Q: What does PBEsol (partly with r2SCAN force constants) + T-matrix and Boltzmann transport give for Ta on C's site in 4H-SiC (P63mc) (4H polytype, quasi-cubic (k) C site, charge +1, Ta relaxed off the site, no free-carrier scattering, 1e20 defects/cm³) (remark: the same calculation in r2SCAN missed its lab check on dopants that give free carriers; from a small supercell, whose images affect the defect strongly)?
A: The mean inverse phonon lifetime at 2 THz from the defect mass difference alone is 5.0 ns⁻¹, the mean inverse phonon lifetime at 3 THz from the defect mass difference alone is 69 ns⁻¹, the mean inverse phonon lifetime at 4 THz from the defect mass difference alone is 760 ns⁻¹, the mean inverse phonon lifetime at 6 THz from the defect mass difference alone is 120 ns⁻¹, the mean inverse phonon lifetime at 8 THz from the defect mass difference alone is 60 ns⁻¹ and the mean inverse phonon lifetime at 12 THz from the defect mass difference alone is 86 ns⁻¹.